{"compound": "Hf2CuNi3Al2", "space_group": "P-4m2, tetragonal", "method": "DFT (PBEsol)", "formation energy [eV per atom]": -0.57}
{"compound": "ScNbO4", "space_group": "C2/m, monoclinic", "method": "DFT (PBEsol)", "bulk modulus B [GPa]": 164}